Computed values

[HSE06] m-ZrO₂, Ta_Zr–Hᵢ complex, charge +1, spin 1/2, about C1 symmetry, nucleus: O with 1 Ta at 2.09 Å and 3 Zr at 2.17 to 2.28 Å, 2.09 Å from the atom with the most spin (remark: this charge is never the stable one): isotropic ¹⁷O hyperfine coupling a = -0.48 MHz, axial ¹⁷O hyperfine coupling b (A∥ = a + 2b) = -7.33 MHz, quadrupole coupling eQVzz/h of ¹⁷O = -1.27 MHz, field-gradient asymmetry η = 0.60, net spin on the atom (in its Voronoi cell) = 0.061 electrons, net p spin on the atom (in its PAW sphere) = 0.021 electrons
[HSE06] corundum (Al₂O₃), Mg_Al–Y_Al complex, charge +2, spin 3/2, about C1 symmetry, nucleus: O with 4 Al at 1.88 to 2.06 Å, 2.43 Å from the atom with the most spin: isotropic ¹⁷O hyperfine coupling a = -8.70 MHz, axial ¹⁷O hyperfine coupling b (A∥ = a + 2b) = -10.7 MHz, quadrupole coupling eQVzz/h of ¹⁷O = -1.59 MHz, field-gradient asymmetry η = 0.74, net spin on the atom (in its Voronoi cell) = 0.187 electrons, net s spin on the atom (in its PAW sphere) = 0.005 electrons
[PBEsol on HSE06 geometries] orthorhombic HfO₂ (Pca2₁), Y_Hf, charge +1, spin 1, about C1 symmetry, nucleus: O with 3 Hf at 2.07 to 2.18 Å, 6.69 Å from the atom with the most spin (remark: a lower, rearranged state exists; the defect's images may have set the spin's place; the electron may be partly the host's own): isotropic ¹⁷O hyperfine coupling a = -2.46 MHz, axial ¹⁷O hyperfine coupling b (A∥ = a + 2b) = -5.32 MHz, quadrupole coupling eQVzz/h of ¹⁷O = 0.77 MHz, net spin on the atom (in its Voronoi cell) = 0.068 electrons
[DD-PBE0 on HSE06 geometries] ordered Hf₀.₅Zr₀.₅O₂ (Pc), Al_Zr–Sc_Hf complex, polar orthorhombic phase, Hf and Zr in alternate (001) planes, charge -1, spin 1/2, about C1 symmetry, nucleus: O with 1 Al at 1.98 Å, 1 Zr at 2.04 Å and 1 Hf at 2.13 Å, 2.5 Å from the atom with the most spin (remark: this charge is never the stable one): isotropic ¹⁷O hyperfine coupling a = -14.9 MHz, axial ¹⁷O hyperfine coupling b (A∥ = a + 2b) = -13.4 MHz, quadrupole coupling eQVzz/h of ¹⁷O = -1.39 MHz, net spin on the atom (in its Voronoi cell) = 0.077 electrons